Calculated properties

formula	case	method	remark	lower limit of log_10[R_uptake(Ru(0001))/R_uptake(Ta2O5)] at 150 °C	lower limit of log_10[R_uptake(Ru(0001))/R_uptake(Ta2O5)] at 250 °C	lower limit of log_10[R_uptake(Ru(0001))/R_uptake(Ta2O5)] at 350 °C	upper limit of log10 of the uptake rate on Ru(0001) over that on Ta2O5 at 150 °C	upper limit of log10 of the uptake rate on Ru(0001) over that on Ta2O5 at 250 °C	upper limit of log10 of the uptake rate on Ru(0001) over that on Ta2O5 at 350 °C
pristine Ru(0001) compared to a-Ta2O5 with a surface OH density of 4.7 per nm²	initial uptake of tricarbonyl(2,3-dimethylbutadiene)ruthenium with no inhibitor, gas-phase precursor at a pressure of 10 Pa	transition-state theory on optB88-vdW//r2SCAN+rVV10 (no better than guessing on published processes)	r2SCAN+rVV10 missed its lab check on sticking probabilities; first steps on ideal surfaces, not a film's selectivity; one patch of a glass that a learned potential made; the limits are for a further step that takes 1 s or no time; the slab has a lower form; this approach missed its lab check on selectivity; uptake on Ru(0001) may be too high; uptake on Ta2O5 may be too low	0.0	3.1	3.6	5.1	7.8	8.5